formula, case, theory, remark, "trap level σ over sites (vertical transition 0 → -1, energies from E_v) [eV]", "trap level σ over sites (vertical transition -1 → 0, energies from E_v) [eV]"
melt-quenched amorphous Ge₀.₃₃₃₃O₀.₆₆₆₇, N_O, HSE06 hybrid DFT, this method missed its lab check; a learned potential made the glass, 0.17, 0.54